DFT results

[RPBE on rescaled r²SCAN geometries] tetragonal CuAl2 (copper dialuminide) in I4/mcm, B interstitial (B_i), under 1 bar each of B2H6 and H2, if no compound forms (remark: not checked against measurements; beyond the dilute limit, so only a formal value): log10 of the equilibrium concentration of dissolved B in atoms per host atom at 400 °C = -1.6, log10 of the equilibrium concentration of dissolved B in atoms per host atom at 800 °C = 1.2
[PBEsol on rescaled r²SCAN geometries] Al in Fm-3m, interstitial B, under 1 bar each of B2H6 and H2, if no compound forms (remark: the same calculation in r2SCAN missed its lab check on heats of solution; beyond the dilute limit, so only a formal value): log10 of the equilibrium concentration of dissolved B in atoms per host atom at 800 °C = -1.2